We ran DFT-PBEsol on HfTa3O8 [C2/m, no. 12] and found that its formation energy from the elements is -2.87 eV/atom.
We ran DFT-PBE on ordered In0.25Al0.75P0.5Sb0.5 [Pmm2, no. 25] and found that its formation energy from the elements is -0.26 eV/atom.